- Y3SiS2 (P-3m1): r²SCAN energy of formation -1.81 eV per atom